{"compound": "WC-type zirconium monosulfide", "method": "r²SCAN", "remark": "without LO-TO splitting", "highest phonon wavenumber at q = 0 (without LO–TO splitting) [cm⁻¹]": 322}
{"compound": "BiScSe2Te", "system": "two-dimensional (2D) nanosheet", "method": "PET-OMAD-S (machine-learned potential)", "remark": "without LO-TO splitting", "highest phonon wavenumber at q = 0 (without LO–TO splitting) [cm⁻¹]": 253}